Simulation summary

Q: What does r2SCAN+rVV10 shifted to the HSE06 gap give for KNaCuBr4 [P-1]?
A: The refractive index extrapolated to infinite wavelength is 2.05, the high-frequency dielectric constant is 4.21, the refractive index at a wavelength of 589 nm is 2.27, the long-wavelength Δn is 0.576, the Δn(589 nm) is 1.223 and the lowest photon energy with direct absorption coefficient α_dir ≥ 1 μm⁻¹ is 1.86 eV.

Task: estimate the r2SCAN+rVV10 shifted to the HSE06 gap result for Rb2PbSnBi2 [P3m1].
Answer: refractive index extrapolated to infinite wavelength 3.93, high-frequency dielectric constant 15.4, refractive index at a wavelength of 589 nm 3.83, long-wavelength Δn 0.623, Δn(589 nm) 1.228 and lowest photon energy with direct absorption coefficient α_dir ≥ 1 μm⁻¹ 0.37 eV

Task: estimate the r2SCAN+rVV10 shifted to the HSE06 gap result for Ba3PbBr8 [I4/mmm].
Answer: refractive index extrapolated to infinite wavelength 1.91, high-frequency dielectric constant 3.64, refractive index at a wavelength of 589 nm 1.96, long-wavelength Δn 0.001, Δn(589 nm) 0.002 and ν_d 24

Q: What does r2SCAN+U+rVV10 shifted to the HSE06 gap give for NaMgMnBr5 [C2/c]?
A: The refractive index extrapolated to infinite wavelength is 1.80, the high-frequency dielectric constant is 3.23, the refractive index at a wavelength of 589 nm is 1.83, the long-wavelength Δn is 0.021, the Δn(589 nm) is 0.024 and the ν_d is 30.

Q: What does r2SCAN+rVV10 shifted to the HSE06 gap give for RbSrNpBr6 [P-31c]?
A: The refractive index extrapolated to infinite wavelength is 1.67, the high-frequency dielectric constant is 2.78, the refractive index at a wavelength of 589 nm is 1.69, the long-wavelength Δn is 0.030, the Δn(589 nm) is 0.035 and the ν_d is 39.

Q: What does r2SCAN+U+rVV10 shifted to the HSE06 gap give for K2CdVCl6 [Fm-3m]?
A: The refractive index extrapolated to infinite wavelength is 1.73, the high-frequency dielectric constant is 2.99, the refractive index at a wavelength of 589 nm is 1.76, the ν_d is 39, the lowest photon energy with direct absorption coefficient α_dir ≥ 1 μm⁻¹ is 5.38 eV and the calculated absorption onset relative to the band gap is 2.44 eV.

Q: What does r2SCAN shifted to the HSE06 gap give for Cs2BaAs2O6 [C2/m]?
A: The refractive index extrapolated to infinite wavelength is 1.75, the high-frequency dielectric constant is 3.05, the refractive index at a wavelength of 589 nm is 1.77, the long-wavelength Δn is 0.030, the Δn(589 nm) is 0.044 and the ν_d is 37.

Q: What does r2SCAN shifted to the HSE06 gap give for barium magnesium tetrafluoride [Cmcm]?
A: The refractive index extrapolated to infinite wavelength is 1.49, the high-frequency dielectric constant is 2.22, the refractive index at a wavelength of 589 nm is 1.50, the long-wavelength Δn is 0.016, the Δn(589 nm) is 0.017 and the ν_d is 100.
Experimentally, BaMgF4 (Cmc21) has a refractive index of 1.4604 (single crystal, middle principal value).

Q: What does r2SCAN+rVV10 shifted to the HSE06 gap give for elemental chlorine [Cmce]?
A: The refractive index extrapolated to infinite wavelength is 1.93, the high-frequency dielectric constant is 3.72, the refractive index at a wavelength of 589 nm is 2.00, the long-wavelength Δn is 0.713, the Δn(589 nm) is 0.827 and the ν_d is 16.

Q: What does r2SCAN+U+rVV10 shifted to the HSE06 gap give for FrMnBr3 [P6_3/mmc]?
A: The refractive index extrapolated to infinite wavelength is 1.86, the high-frequency dielectric constant is 3.44, the refractive index at a wavelength of 589 nm is 1.89, the long-wavelength Δn is 0.018, the Δn(589 nm) is 0.020 and the ν_d is 32.

Q: What does r2SCAN+rVV10 shifted to the HSE06 gap give for KGaSb4 [Pnma]?
A: The refractive index extrapolated to infinite wavelength is 3.53, the high-frequency dielectric constant is 12.5, the refractive index at a wavelength of 589 nm is 4.46, the long-wavelength Δn is 0.356, the Δn(589 nm) is 0.813 and the lowest photon energy with direct absorption coefficient α_dir ≥ 1 μm⁻¹ is 0.90 eV.

Q: What does r2SCAN+U shifted to the HSE06 gap give for SrFeF4 [C2/c]?
A: The refractive index extrapolated to infinite wavelength is 1.50, the high-frequency dielectric constant is 2.24, the refractive index at a wavelength of 589 nm is 1.51, the long-wavelength Δn is 0.018, the Δn(589 nm) is 0.019 and the ν_d is 76.